Formula & Symmetry & Case & Method & Remark & Result \\
\hline
bcc Ta/fcc Cu heterointerface with Ta(110) ∥ Cu(111) as the contact planes & - & most stable of 3 small samples, stacked bottom to top, 10:14 surface unit cells, max. strain 1.6%, 9° twist between close-packed directions, the two interfacial planes randomly intermixed (~25% of atoms exchanged) & LAK + Landauer transport & the same calculation in r2SCAN missed its lab check on sharp joins of pure metals; the mixing is imposed, and needn't be stable & specific resistance 1.16 fΩ m²; mean electron reflection probability (incident from the lower Ta) 68.0 %; mean electron reflection probability (incident from the upper Cu) 53.2 %; Landauer conductance per area 0.5232 ×10¹⁵ S/m² \\
cubic AlMo3 & Pm-3n, #223 & random distribution of aluminum vacancies, Al-site fraction 48%, overall site fraction 12.0/100, no phonons, direction-averaged & r2SCAN + Kubo-Greenwood on PBEsol geometries & not checked against measurements & residual resistivity 92.8 μΩ cm; residual resistivity per defect concentration 7.7 μΩ cm per % of sites \\
hexagonal ZnO (P63mc) in which Al substitutes for 2.08% of the Zn (dopant concentration 8.8×10²⁰ cm⁻³) & - & neutral dopants on a regular lattice, r2SCAN cell of the dopant-free crystal, SOC off & LAK on r2SCAN geometries & not checked against measurements & Fermi level above the conduction band edge 1.017 eV \\
Ru-site W at the [1-10] symmetric tilt Σ3 (111) grain boundary in CsCl-type RuAl & - & A = 0.62 nm² per solute & GGA-PBEsol & not checked against measurements; the fracture surfaces are metastable & Rice-Wang change in the work of separation per solute atom (negative if embrittling) (solute at its most stable site on either fracture surface) -1.43 eV \\
the gas-phase dissociative electron attachment e⁻ + ZrCl2(OH) → ZrCl(OH) + Cl⁻ & - & - & B2GP-PLYP-D3(BJ)//ωB97X-D3(BJ) & not checked against measurements; a ground state's spin is unsure & thermochemical threshold energy at 0 K 1.87 eV \\
cubic BAs & F-43m & Zr on B's site, charge +1, Zr relaxed off the site, no free-carrier scattering, 1e20 defects/cm³ & r2SCAN + T-matrix and Boltzmann transport & this method missed its lab check on dopants that give free carriers & lattice thermal conductivity at 300 K (with only the defect's mass change) 180 W/(m K); lattice thermal conductivity at 300 K (with only the defect's force-constant change) 113 W/(m K) \\
3C-SiC & F-43m & Er on C's site, charge +3, Er relaxed off the site, like an interstitial beside a vacancy, no free-carrier scattering, 1e20 defects/cm³ & PBEsol (partly with r2SCAN force constants) + T-matrix and Boltzmann transport & the same calculation in r2SCAN missed its lab check on dopants that give free carriers; may not be converged in the phonon mesh; from a small supercell, whose images affect the defect strongly & lattice thermal conductivity at 300 K (with only the defect's mass change) 160 W/(m K) \\
clean α-Al2O3(0001) & - & surface Al atom (bonded to 3 O, and to Cl of the adsorbate; 0.3 Å above the adsorbate-free surface's top heavy atom) beside intact adsorbed BCl3, adsorbate coverage of 0.73 per nm² & r2SCAN ΔSCF on r2SCAN+rVV10 geometries & its lab check passed, but had no case like this; its calibration, in a metal, may not carry over; at best metastable, as a reacted form is lower; a bond of the surface opens & core-level Al 2p3/2 binding energy (from the vacuum level of the adsorbate-free surface, calibrated to one measured line) 78.97 eV \\
interstitial H near the interface of amorphous Al2O3 on β-Ga2O3(-201) & - & 4.0 Å into the β-Ga2O3 from interface 2, bonded to 1 O at charge +1, bonded to 2 Ga at charge -1 & TASK & one site in one model; the same calculation in HSE06 missed its lab check & transition level above valence band of β-Ga2O3 (+1/-1) 3.84 eV \\
gas-phase dissociative attachment (e + GaH(NH2) → NH2⁻ + GaH) & - & - & CCSD(T)//ωB97X-D3(BJ) & not checked against measurements & thermochemical threshold energy at 0 K 1.44 eV \\
substrate-free ZrO2 film with a thickness of 8 cation layers, cut parallel to the (101) plane of the polar Pca21 crystal & - & polar axis along c, bare slab, optimized in-plane lattice constants, areas and face labels from the as-cut cell and its polarization & r2SCAN+rVV10 & not checked against measurements; the film left that phase as it relaxed, and what it became depends on the search & spacing between cation layers 7 and 8 (counted from the polarization's positive face) 1.561 Å \\
CoSi & P213 & free-standing 0.76 nm thick (111) film, 12 atomic layers, unlike faces with the top one Co-terminated and cut 0.71 Å above the next Si layer, 300 K, current along [10-1] & r²SCAN & not checked against measurements; magnetic here, unlike the bulk, perhaps spuriously; functionals differ widely on its moments & ballistic conductance per width (Fermi level shifted by -0.2 eV) 3.06 G₀/nm; ballistic conductance per width (Fermi level shifted by -0.1 eV) 2.49 G₀/nm; ballistic conductance per width (Fermi level shifted by +0.1 eV) 1.53 G₀/nm; ballistic conductance per width (Fermi level shifted by +0.2 eV) 1.88 G₀/nm \\
Si-N bond scission by aqueous HF in Si(NH2)2F-NHSiH3 (a model cluster for Si3N4) & - & plus 2 explicit H2O, etchant conc. 1 M, proceeding associatively & ωB97M-V/SMD//B3LYP-D4 & this method missed its lab check; probably overstates the barrier, as another protonated group would leave first; ωB97M-V's Si-N barriers are far below those from measured etch rates & Gibbs energy barrier at 25 °C (largest rise from the reactants or any minimum reached first) 60.1 kJ/mol; log10 of the Eyring rate per bond in s⁻¹ (25 °C, 1 mol/L of etchant) 2.3 \\
amorphous HfO2 with 6.7 OH/nm² & - & reaction [C6H6N]* + HfI4 → I* + [C6H6N]HfI3 at a full inhibitor layer of aniline (bound by aniline + OH* → C6H6N* + H2O; 4.2 per nm²), 1.19 nm² periodic slab, gas held at 10 Pa & transition-state theory on ωB97M-V//r2SCAN+rVV10 & not checked against measurements; one patch of a glass that a learned potential made; with estimated vibrations & Arrhenius activation energy of desorption of the gaseous product (250 °C) 1.00 eV; log10 of the rate constant of desorption of the gaseous product in s⁻¹ (250 °C) 10.0 \\
OH on fluorinated cubic bixbyite In2O3(111) with F_br at 3.4 nm⁻² & - & undissociated, 0.56 molecules/nm² & ωB97M-V//r2SCAN+rVV10 & not checked against measurements & adsorption energy (negative if bound) -0.92 eV \\
gas-phase complex formed between HN(CH3)2 and cyclic NHSiH2NHSiH2 before they react to yield CH3N(CH3)SiH2NHSiH2NH2 & - & singlet; second reactant: a molecular model of a silazane ring of two Si; surface modeled: silicon nitride & PW6B95-D3(BJ)//ωB97X-D3(BJ) & not checked against measurements; a structure keeps a stray imaginary mode & enthalpy at 298 K relative to the separated reactants -30.1 kJ/mol \\